{"formula": "β-Si3N4(0001) surface with 6.0 NH2/nm² and 6.0 NH/nm²", "case": "reaction N-SiH(NMe2)2* + NH2 → N-SiH(NH2)(NMe2)* + NMe2 (ligand's substitution by a radical; following N-H* + SiH(NMe2)3 → N-SiH(NMe2)2* + HNMe2; the grafted Si is bonded to one NH of the surface), 1.50 nm² cell", "xc": "r2SCAN+rVV10", "remark": "not checked against measurements; a barrierless path may exist", "ΔETS with reactants at infinite separation as reference [eV]": -0.13, "activation energy of the reverse reaction starting from the adsorbed products [eV]": 0.88}
{"formula": "reaction (Cp)* → cyclo[CCHCHCHCH]* + H* on Co/Si-terminated CoSi(100) precovered with 15.4 Si per nm²", "case": "1.17 nm² cell", "xc": "r2SCAN+rVV10//rev-vdW-DF2", "remark": "not checked against measurements; the surface itself rearranges; the layer rearranges into a higher form than its reference, and a lower one may exist; the slab's lower magnetic state isn't used", "reaction energy E_rxn, non-interacting separate adsorbates [eV]": 0.24}
{"formula": "Br adsorbed on clean Ag(111), coverage 6.9 nm⁻²", "case": "removal of one surface atom as AgBr(g), 0.86 nm² cell", "xc": "rev-vdW-DF2//r2SCAN+rVV10", "remark": "not checked against measurements; a rebuilt layer, which a real surface needn't reach; an upper bound", "minimum removal energy over the sites sampled, any ligands coming from the surface [eV]": 1.91}
{"formula": "amorphous oxide of In and Zn in the atomic ratio 1:3", "case": "O atom (bonded to 1 In and 3 Zn; 2.52 Å from the defect) at interstitial H (charge -1; as H on metal; nearest metals Zn at 1.6 Å, Zn at 1.7 Å, In at 3.0 Å, Zn at 3.0 Å and In at 3.1 Å)", "xc": "r2SCAN", "remark": "not checked against measurements; a learned potential made the glass; the structure isn't a minimum in HSE06; usually not the lowest form at this charge; without the cell's charged background, about 0.2 eV higher per unit of positive charge; with the core hole its sign may differ", "O 1s binding energy shift without final-state effects, relative to the O average in the defect-free film [eV]": 0.06, "defect-induced initial-state shift in the O 1s binding energy of the same atom [eV]": -0.39}
{"formula": "molybdenum monocarbide", "sg": "P-6m2", "case": "solute Ge atoms, rich limits set by the pure elements or spontaneous vacancies, ignoring other compounds", "xc": "PBEsol on r2SCAN geometries", "remark": "the same calculation in r2SCAN missed its lab check; this route is in doubt", "equilibrium activation energy for diffusion by the Mo vacancy mechanism, relative to its most stable site (Mo-rich limit) [eV]": 10.28, "activation energy for Mo-vacancy-mediated diffusion at equilibrium under C-rich conditions, referenced to the most stable site [eV]": 8.93}
{"formula": "gaseous Pt(OH)(hfac)⁻", "case": "doublet, anion of: (hexafluoroacetylacetonato)(hydroxo)platinum", "xc": "ωB97X-D3(BJ)", "Pt Hirshfeld charge [e]": 0.04, "total Hirshfeld charge on the hydroxido ligand [e]": -0.39, "net Hirshfeld charge on the coordinated hfac [e]": -0.66, "net Hirshfeld spin population at the Pt site": 0.83, "spin population (Hirshfeld) of the hydroxido ligand": 0.08, "Hirshfeld spin population on the hfac ligand": 0.09}
{"formula": "amorphous oxide of In and Zn in the atomic ratio 1:1", "case": "In atom (bonded to 5 O; 3.56 Å from the defect) at interstitial H (charge -1; as H on metal; nearest metals Zn at 1.7 Å, In at 1.9 Å, Zn at 2.9 Å, Zn at 3.3 Å and Zn at 3.4 Å)", "xc": "HSE06 on r2SCAN geometries", "remark": "such values missed their lab check, which had only other elements; a learned potential made the glass; usually not the lowest form at this charge; includes a lasting rearrangement of the glass", "¹¹⁵In nuclear quadrupole coupling constant (C_Q) [MHz]": -178}
{"formula": "metathesis reaction TaBr5 + SiH(CH3)3 → TaHBr4 + SiBr(CH3)3 in the gas phase", "xc": "ωB97M-V//ωB97X-D3(BJ)", "remark": "not checked against measurements", "activation enthalpy at 298 K relative to the separated reactants on the singlet surface [kJ/mol]": 37.7}
{"formula": "M-phase (P21/c) Hf0.5Zr0.5O2 (001) film with 6 layers of metal ions and vacuum on both sides", "case": "Hf and Zr in alternate planes, 2×1 cell, bare, doped with 1 Ba for Hf and 1 O vacancy per 53 Å² cell, dopants in the middle layers", "xc": "one-shot HSE06 on r2SCAN+rVV10 orbitals and geometries", "remark": "not checked against measurements", "E_sol per Ba (rocksalt BaO → monoclinic HfO2) [eV per Ba]": 1.673}
{"formula": "Co solute at the fcc Ir Σ5 (001) twist boundary", "case": "substituting for Ir, 1.35 solute atoms per nm²", "xc": "LDA + Landauer transport", "remark": "the same calculation in r2SCAN missed its lab check on pure metals' clean boundaries; what a magnetic solute adds depends strongly on the functional; the functionals differ on the solute's moment; may not be converged", "ΔRA relative to the clean boundary [fΩ m²]": 0.014, "RA [fΩ m²]": 0.612, "electron reflection coefficient R (mean) [%]": 55.6, "Landauer–Büttiker conductance per unit area [×10¹⁵ S/m²]": 0.9096}
{"formula": "Nb2O5 in the amorphous state", "case": "reaction Nb-O + NH3 → Nb-NH2 + H-O of one molecule with one Nb-O bond, at one 2.05 Å bond picked as typical, with the attacked Nb bonded to 7 O, and the leaving O to 2 Nb at an angle of 110° to the bond, before the molecule comes", "xc": "r2SCAN+rVV10", "remark": "a learned potential made the glass", "Bader charge on the attacked Nb atom [e]": 2.85, "Bader charge of the leaving oxygen [e]": -1.05}
{"formula": "titanium diboride", "sg": "P6/mmm", "case": "point defect N_i, most stable site, N taken from N2 gas", "xc": "RPBE on rescaled r2SCAN geometries", "remark": "not checked against measurements", "E_sol (no ZPE) [eV]": 4.89, "ZPE-corrected solution energy (ZPE from r2SCAN) [eV]": 4.94}
{"formula": "corundum (alumina)", "case": "Ga_Al-Zn_Al, charge +1, spin 1, about C1 symmetry, nucleus: O with 2 Al at 1.85 to 1.94 Å, 1 Zn at 1.92 Å and 1 Ga at 2.08 Å, 2.86 Å from the atom with the most spin", "xc": "DD-PBE0 on HSE06 geometries", "remark": "HSE06, which gave the structure, may spread the hole too far", "Fermi contact hyperfine coupling a_iso of ¹⁷O [MHz]": -12.9, "A_dip(¹⁷O) (A∥ = A_iso + 2A_dip) [MHz]": -16.7, "eQV_zz/h at the ¹⁷O nucleus [MHz]": -5.45, "net unpaired spin inside the atomic Voronoi polyhedron [electrons]": 0.200}
{"formula": "zirconium carbide", "sg": "Fm-3m", "case": "hafnium diffusion by exchange with a vacancy, on Zr's site, paired with a vacancy of Zr", "xc": "r2SCAN", "remark": "this method missed its lab check; a lower resting form isn't counted; a lower path may be missing", "extrinsic diffusion activation energy (fixed vacancy concentration) [eV]": 5.07}
{"formula": "rock-salt AlN with 6.25% of the cations replaced by Mg and 2.08% of the N atoms removed for charge neutrality", "case": "stress-free, one quasi-random Al45Mg3N47 cell", "xc": "PBEsol", "remark": "not checked against measurements", "a lattice parameter [Å]": 4.068}
{"formula": "the gas-phase protolysis NbH3Cp2 + HCl → NbH3CpCl + CpH", "xc": "PW6B95-D3(BJ) on a saddle from the learned potential OrbMol-v2", "remark": "not checked against measurements; DFT didn't confirm this saddle", "saddle-point electronic energy on the singlet PES relative to the reactant asymptote [kJ/mol]": 161.2}
{"formula": "monoclinic ZrO2", "sg": "P21/c", "case": "Te on O's site, charge +1, spin 1/2, on the O site with 3 Zr at a mean 2.09 Å, about C1 symmetry, nucleus: Te with 2 O at 2.40 to 2.64 Å and 4 Zr at 2.60 to 2.96 Å, part of the defect and with the most spin", "xc": "HSE06", "remark": "this charge is never the stable one; the isotropic part lacks core polarization; in a test radical the isotropic part was over 25% off the all-electron value", "isotropic ¹²⁵Te hyperfine coupling a [MHz]": -184, "anisotropic ¹²⁵Te hyperfine constant b (A∥ = a + 2b) [MHz]": -700}
{"formula": "SiO2(101) (α-cristobalite, 4.9 single silanols/nm²)", "case": "reaction OH* + EtOH → OEt* + H2O (surface group's replacement), 1.63 nm² cell", "xc": "r2SCAN+rVV10", "remark": "not checked against measurements", "adsorption energy prior to reaction (negative values indicate binding) [eV]": -0.89, "E_rxn (non-interacting reactants to non-interacting products) [eV]": -0.04, "ΔE from infinitely separated reactants to infinitely separated products for the best of the sites tested [eV]": -0.12, "reaction energy ΔE from non-interacting reactants to adsorbed products, desorption not included [eV]": -0.84, "desorption energy E_des of the gaseous product [eV]": 0.80}
{"formula": "hafnium", "sg": "P63/mmc", "case": "lithium diffusion by exchange with a vacancy, on Hf's site, paired with a vacancy of Hf", "xc": "r2SCAN", "remark": "this method missed its lab check on differences between solutes", "activation energy of diffusion with equilibrium vacancies [eV]": 3.43, "extrinsic diffusion activation energy (fixed vacancy concentration) [eV]": 0.91}
{"formula": "α-gallium nitride", "case": "Ca_Ga-Mn_Ga, charge 0, spin 3/2, about Cs symmetry, nucleus: N with 1 Mn at 1.77 Å, 2 Ga at 1.97 Å and 1 Ca at 2.29 Å, 1.77 Å from the atom with the most spin", "xc": "HSE06", "a_iso(¹⁴N) [MHz]": -4.72, "dipolar hyperfine coupling T of ¹⁴N (A∥ = A_iso + 2T) [MHz]": -1.65, "¹⁴N NQCC [MHz]": 1.70, "electric field gradient asymmetry parameter": 0.82, "net unpaired spin inside the atomic Voronoi polyhedron [electrons]": -0.101, "s-orbital spin population in the atom's PAW sphere [electrons]": -0.007}
{"formula": "near-interface Si vacancy, SiO2 on relaxed (001) Si0.25Ge0.75", "case": "1.0 Å into the Si0.25Ge0.75 from interface 1, at a site bonded to 1 Ge + 1 O + 2 Si", "xc": "HSE06", "remark": "one site in one model; includes a wider rearrangement of the stack; not converged with the cell's size; this method missed its lab check", "defect transition level above the valence band of Si0.25Ge0.75 for charge -1 → -2, without lattice relaxation after the transition [eV]": 0.88, "lattice relaxation energy following the vertical -1 → -2 transition [eV]": 0.26, "defect transition level above the valence band of Si0.25Ge0.75 for charge -2 → -1, without lattice relaxation after the transition [eV]": 0.42, "lattice relaxation energy following the vertical -2 → -1 transition [eV]": 0.21, "ΔQ between the relaxed geometries of charge states -1 and -2 [amu^½ Å]": 3.0}
{"formula": "Zn2SnO4 (P4122) with Cl on 3.12% of the O sites (1.5×10²¹ cm⁻³)", "case": "periodic array of neutral dopants, site beside 3 Zn and 1 Sn, at the undoped r2SCAN lattice, site symmetry 1", "xc": "r2SCAN", "remark": "not checked against measurements", "fractional change in the c lattice constant if the supercell were relaxed [%]": 0.758, "in-plane lattice strain (⊥ c) on relaxing the cell [%]": 0.871, "lattice strain Δa/a0 normalised by the number of dopant atoms per unit volume [Å³]": 5.40, "calculated ΔEg from dopant-induced strain only [eV]": -0.101}
{"formula": "tungsten", "sg": "Im-3m", "case": "Zn solute substituting for W at the 71° mixed dislocation with Burgers vector 1/2⟨111⟩, Burgers vector 1/2⟨111⟩, line along ⟨111⟩, glide plane (110), one defect per 8.2 Å of line", "xc": "PBEsol", "dNN(Zn) at the dislocation core [Å]": 2.48, "Löwdin charge on Zn at the dislocation core [e]": 1.11, "distance of the lowest-energy site from the dislocation core centre [Å]": 1.3, "percentage excess in Voronoi volume at its preferred site in the pristine core [%]": -3.1}
{"formula": "HfZrO4", "sg": "Pc", "case": "Sc on Hf's site next to interstitial H, polar orthorhombic phase, Hf and Zr in alternate (001) planes, charge -1, spin 1/2, about C1 symmetry, nucleus: Zr with 7 O at 2.06 to 2.30 Å, with the most spin", "xc": "PBEsol on HSE06 geometries", "remark": "hardly checked against measurements for such a metal; this charge is never the stable one; much of the isotropic part may be the PAW potential's error; the isotropic part is numerically unsure by about 3 MHz; the orbital term is left out, and may be large; the isotropic part lacks core polarization", "a_iso(⁹¹Zr) [MHz]": 26.2}
{"formula": "the aqueous cleavage of the In-As bond of In(OH)2(H2O)-AsH2 (a cluster model of InAs) by OH⁻", "case": "no further explicit waters, etchant at 1 mol/L, hydrolysis", "xc": "LC-ωPBE-D3(BJ)/SMD//B3LYP-D4", "remark": "this method missed its lab check; the change with temperature is unreliable; the metal has fewer neighbors than in many solids, so may react far more easily than its film; the metal may hold too few waters; with so few waters the barrier may be far off; ωB97M-V's barriers on metals are below measured ones", "log₁₀(k_TST/s⁻¹) per bond (80 °C, [etchant] = 1 M)": -2.5}
{"formula": "AsH3 adsorbed on the clean Pd(111) surface", "case": "coverage 0.95 per nm², intact", "xc": "r2SCAN+rVV10", "remark": "this method missed its lab check; at best metastable, as a reacted form is lower in r2SCAN+rVV10", "adsorption energy, negative when adsorption is favourable [eV]": -1.46}
{"formula": "intermetallic Al3Hf", "sg": "I4/mmm", "case": "suspended 1.05 nm diameter [100]-oriented nanowire, D022 structure, 20 atoms per repeat, as Al15Hf5", "xc": "PBEsol on rescaled r2SCAN geometries", "remark": "not checked against measurements; partly reconstructed from the ideal cut", "per-atom excess energy E_exc vs. bulk (0 K) [eV/atom]": 0.797, "excess energy per unit nominal surface area at 0 K [J m⁻²]": 1.98}
{"formula": "cubic gallium arsenide", "case": "Zn_Ga-V_As, charge +2, atom: As with 1 Zn at 2.38 Å and 3 Ga at 2.43 to 2.46 Å, 2.4 Å from the defect", "xc": "r2SCAN ΔSCF", "remark": "such values missed their lab check; one k-point can split like atoms by about 0.3 eV", "As 3d core-level binding energy shift from the defect-free crystal [eV]": 0.19, "As 3d initial-state CLS vs. defect-free bulk [eV]": 0.17, "ΔEB(As 3d) due to final-state effects (vs. the pristine host) [eV]": 0.02}
{"formula": "zircon-type hafnium silicate", "case": "B_Si-V_O, charge 0, Cs symmetry, local vibrational mode: the 2nd highest of 2", "xc": "r2SCAN", "remark": "its lab check passed, but had no case like this; may lie within the host's longitudinal optical band", "harmonic frequency [cm⁻¹]": 1135, "mode wavenumber in the harmonic approximation (defect B as B-10 rather than B-11) [cm⁻¹]": 1166}
{"formula": "the aqueous cleavage of the Ti-N bond of Ti(OH)3-NHTi(OH)3 (a cluster model of the oxidised surface of a nitride of Ti) by HCl", "case": "3 further explicit waters, etchant at 1 mol/L, its parts already together, a path on which the metal first binds the new group", "xc": "ωB97M-V/C-PCM//B3LYP-D4", "remark": "this method missed its lab check; rough, as its top isn't a saddle; the metal has fewer neighbors than in many solids, so may react far more easily than its film; the metal may hold too few waters; ωB97M-V's barriers on metals are below measured ones; forms with a further bridge, which can be much lower, were left out", "maximum Gibbs energy rise from the reactants or any minimum to a later transition state at 25 °C [kJ/mol]": 25.1, "log10(k_Eyring/s⁻¹) per bond at 25 °C with 1 mol/L pre-associated etchant": 8.4}
{"formula": "cubic Y2O3", "sg": "Ia-3", "case": "Zr on Y's site next to interstitial O, charge 0, spin 1/2, on the Y site with 6 O at a mean 2.28 Å, about C1 symmetry, nucleus: Y with 6 O at 2.25 to 2.30 Å, 4.15 Å from the atom with the most spin", "xc": "HSE06", "remark": "this charge is never the stable one", "net unpaired spin inside the atomic Voronoi polyhedron [electrons]": 0.004, "net p-electron spin within the atom's projector augmented-wave sphere [electrons]": 0.006, "atomic d spin population ρd (PAW sphere) [electrons]": 0.003, "f-electron spin density integrated over the atomic PAW sphere [electrons]": 0.002}
{"formula": "Si–N bond-breaking reaction between H3PO4 and SiF2-NH in the Si3N4 model ring SiF2NH(SiH2NH) under aqueous conditions", "case": "3 further explicit waters, etchant at 1 mol/L, associative path", "xc": "ωB97M-V/C-PCM//B3LYP-D4", "remark": "this method missed its lab check", "G(TS4) − G(separated reactants) for Si–O bond formation at 25 °C [kJ/mol]": -16.7, "ΔG of adduct intermediate IM4 with respect to the separate reactants at 25 °C [kJ/mol]": -100.4, "free-energy difference at 25 °C (fifth transition state, with Si–N cleavage, minus separated reactants) [kJ/mol]": -88.4, "Gibbs energy ΔG of the post-reactive complex relative to the reactants at infinite separation (25 °C) [kJ/mol]": -83.9}